Calculated properties

Calculations on Cr on Si's site in 3C-SiC (space group F-43m) (3C polytype, charge +1, spin 1/2, about D2d symmetry, nucleus: Si with 4 C at 1.88 to 1.90 Å, 3.1 Å from the atom with the most spin, mean of 8 alike) with PBEsol on HSE06 geometries (remark: the isotropic part lacks core polarization) yield an isotropic hyperfine constant a(²⁹Si) of -28.2 MHz and a ²⁹Si dipolar hyperfine coupling T (A∥ = a_iso + 2T) of -2.00 MHz.